{"formula": "Ba2Pd4GaSn", "sg": "Pmm2, orthorhombic", "xc": "r2SCAN+rVV10", "net spin moment [μ_B/atom]": 0.00}